First-principles data

Within r2SCAN+rVV10 on rescaled r2SCAN geometries, F at a vacancy trap on the B sublattice of titanium diboride (P6/mmm) (F with 3 Ti and 4 B neighbors, including B vacancy formation, chemical potentials from gaseous F2 for F and the pure element for B) (remark: not checked against measurements) is found to have a solution energy (without zero-point energy) of 3.40 eV and a solution energy (with zero-point energy from r2SCAN) of 3.45 eV.

Ru at an interstitial site in zinc-blende gallium arsenide (F-43m) (net spin moment: 0 μB for charge +2, 1 μB for charge +1) was studied in r2SCAN meta-GGA (remark: such values missed their lab check), where its relaxation energy (charge +2, from the geometry of charge +1) equals 0.16 eV, its Huang Rhys factor (charge +2, from the geometry of charge +1) equals 12, its effective phonon energy (charge +2, along the +2/+1 configuration coordinate) equals 13 meV, its relaxation energy (charge +1, from the geometry of charge +2) equals 0.15 eV, its Huang Rhys factor (charge +1, from the geometry of charge +2) equals 12 and its effective phonon energy (charge +1, along the +2/+1 configuration coordinate) equals 12 meV.